DFT results

According to r2SCAN+rVV10 with HSE06 band edges, P42/nmc HfO2(101) on R3m InSe(0001) has a barrier height for holes going from HfO$_2$ to InSe of -2.17 eV and a barrier height for electrons going from InSe to HfO$_2$ of 3.01 eV.

At the HSE06 with r2SCAN's spin-orbit shift level, the 2D heterostructure ZrNCl/SnSe$_2$ shows a calculated energy gap of SnSe$_2$ of 1.45 eV and a calculated energy gap of ZrNCl of 2.88 eV.

According to r2SCAN+rVV10 with HSE06 band edges, a BaTe$_3$ (101) (P-42$_1$m)/RbPrSe$_2$ (0001) (R-3m) junction, lattice match 3 (remark: 4f levels left out) has a barrier height for holes going from BaTe$_3$ to RbPrSe$_2$ of -0.236 eV and a barrier height for electrons going from RbPrSe$_2$ to BaTe$_3$ of -1.37 eV.

According to r2SCAN, vanadium diarsenide (VAs$_2$) (#12) has a ρ of 6.94 g/cm^3, an energy above the convex hull of competing phases of 8 meV per atom, a cohesive energy of the solid of 3.89 eV per atom and a N(E$_F$) of 0.13 per eV per atom.